Calculated properties

* α-PbO2-type SnO2 (Pbcn), Ca substituting for Sn, 1 in 8: DFT (r2SCAN) unit cell dimension a 4.739 Å, b lattice parameter 5.899 Å, lattice constant c 5.323 Å, average bond length at the dopant site (6 nearest neighbors) 2.285 Å, ΔV/V (per-atom volumes) 4.541 %